## C₂Ga₂Mg (P6̄m2, No. 187)
PET-OMat-S (machine-learned potential) results
lowest q = 0 optical phonon frequency ν_opt (minus sign if imaginary): -63.18 cm^-1

## N₂TaV (P3m1, No. 156)
GGA-PBE results
lowest q = 0 optical phonon frequency ν_opt (minus sign if imaginary): 115.5 cm^-1

## Al₂Ga₃N₆Sb (Cm, No. 8)
PET-OMat-S (machine-learned potential) results
lowest q = 0 optical phonon frequency ν_opt (minus sign if imaginary): 51.95 cm^-1

## O₆OsSr₂Zn (P4/mmm, No. 123)
PET-OMat-S (machine-learned potential) results
lowest q = 0 optical phonon frequency ν_opt (minus sign if imaginary): -136.0 cm^-1

## PtAu (P-6m2), +2.25% biaxial strain in the (0001) plane
revPBE results
lowest q = 0 optical phonon frequency ν_opt (minus sign if imaginary): 36.67 cm^-1

## WC-type niobium mononitride (P6̄m2, No. 187)
GGA-PBE results
lowest q = 0 optical phonon frequency ν_opt (minus sign if imaginary): 505.2 cm^-1

## TiNbAl2 (P3m1)
PET-MAD-S 1.6 (machine-learned potential) results
lowest q = 0 optical phonon frequency ν_opt (minus sign if imaginary): -37.33 cm^-1

## S₅TaV (I4mm, No. 107)
PET-MAD-S 1.6 (machine-learned potential) results
lowest q = 0 optical phonon frequency ν_opt (minus sign if imaginary): -88.55 cm^-1

## hydrophilite (calcium chloride)
r²SCAN results
lowest q = 0 optical phonon frequency ν_opt (minus sign if imaginary): 47.42 cm^-1

## rutile stannic oxide (P4₂/mnm, No. 136), +0.75% (110) biaxial strain
r²SCAN results
lowest q = 0 optical phonon frequency ν_opt (minus sign if imaginary): 127.0 cm^-1

## tantalum(IV) sulfide (TaS₂), atomically thin sheet, under an in-plane biaxial strain of +1.5%
PET-MAD-S 1.6 (machine-learned potential) results
lowest q = 0 optical phonon frequency ν_opt (minus sign if imaginary): 192.8 cm^-1

## chalcopyrite copper gallium disulfide, starting from the monoclinic Cc structure
GGA-PBE results
lowest q = 0 optical phonon frequency ν_opt (minus sign if imaginary): 76.60 cm^-1